When cubic LiHfPdGa [F4̄3m] is calculated with WC, the average electron effective mass is 1.01 m_e.
We ran DFT-PBEsol on cubic InZnF₃ [Pm3̄m] and found that its average electron effective mass is 0.47 m_e.
When tetragonal Ba₂SeH₂ [I4/mmm] is calculated with r2SCAN+D3(BJ), the average electron effective mass is 0.50 m_e.
When tetragonal Sr₂CaMgO₄ [I4̄m2] is calculated with DFT (LDA), the average electron effective mass is 0.33 m_e.
When trigonal In₄P₃As [P3m1] is calculated with r2SCAN+D3(BJ), the average electron effective mass is 0.06 m_e.
We ran DFT-PBEsol on rhombohedral Na₂BaSnCl₆ [R3] and found that its average electron effective mass is 1.32 m_e.
When orthorhombic Sc₂AlN₃ [Pmmm] is calculated with DFT-PBEsol (remark: doubtful: the gap is so narrow that the bands may be inverted), the average electron effective mass is 0.17 m_e.
When trigonal LiTlZrF₆ [P312] is calculated with DFT (LDA), the average electron effective mass is 1.46 m_e.
We ran DFT-r2SCAN on monoclinic AlInB₂PAs₃ [Cm] and found that its average electron effective mass is 0.26 m_e.
When orthorhombic CuAgGa₄As₂Te₄ [C222] is calculated with HISS, the average electron effective mass is 0.09 m_e.
We ran DFT-r2SCAN on orthorhombic Rb₃AuBr₂ [Immm] (remark: doubtful) and found that its average electron effective mass is 0.67 m_e.
When In2Al3As4P [R3m] is calculated with DFT-r2SCAN, the average electron effective mass is 0.10 m_e.
We ran MS-B86bl on orthorhombic MgCdO₂ [Pmmn] and found that its average electron effective mass is 0.23 m_e.
When orthorhombic KRb₃Cl₄F₄ [Amm2] is calculated with HSE03, the average electron effective mass is 1.59 m_e.
We ran MGGAC on cubic RbLi₇O₄ [P4̄3m] and found that its average electron effective mass is 0.65 m_e.
When rhombohedral KBiSTe [R3m] is calculated with DFT (LDA), the average electron effective mass is 0.15 m_e.